We ran r2SCAN on the neutral O vacancy (next to 1 Se) in CaH4SeO6 (space group C2/c, monoclinic) (24-site supercell, all Δμ = 0 relative to the elemental phases) and found that its defect formation energy is 1.24 eV.

We ran rVV10 on Ta2W4PS9Se2 (space group P1, triclinic) (distant dopant pair) and found that its density of states within about 0.4 eV of the Fermi level is 0.476 states/eV per atom and its interaction energy of the pair (negative for attraction) is -0.006 eV.

We ran r2SCAN+D4 on a neutral P-on-Cu antisite defect (site 2 of 2) in MgCu2P2O8 (space group P1, triclinic) (26-site supercell, all Δμ = 0 relative to the elemental phases) (remark: doubtful: it includes the strain energy of another functional's geometry) and found that its defect formation energy is 1.02 eV.

We ran PET-OMat-S (machine-learned potential) on MgCu2Zn4 (space group I4/mmm, tetragonal) and found that its shear modulus (Hill average) is 26.93 GPa, its Young's modulus (Hill average) is 73.35 GPa, its elastic constant C11 is 120.4 GPa, its elastic constant C12 is 91.61 GPa, its elastic constant C13 is 49.66 GPa and its elastic constant C33 is 173.2 GPa.